{"formula": "wurtzite aluminum nitride", "sg": "#186", "case": "V(N)-Si(Al) associate, charge +1, spin 1/2, about Cs symmetry, nucleus: Al with 3 N at 1.88 to 1.90 Å, 3.19 Å from the atom with the most spin, mean of 2 alike", "xc": "r2SCAN on HSE06 geometries", "aluminum-27 nuclear quadrupole coupling eQV_zz/h [MHz]": 9.88, "atomic spin population (Voronoi partitioning) [electrons]": 0.111}
{"formula": "α-alumina", "case": "Se(O) defect, charge +1, spin 1/2, about C2 symmetry, nucleus: Al with 5 O at 1.76 to 2.12 Å and 1 Se at 2.33 Å, 2.33 Å from the atom with the most spin, mean of 2 alike", "xc": "DD-PBE0 on HSE06 geometries", "remark": "this charge is never the stable one", "aluminum-27 nuclear quadrupole coupling eQV_zz/h [MHz]": -9.18, "atomic spin population (Voronoi partitioning) [electrons]": 0.024}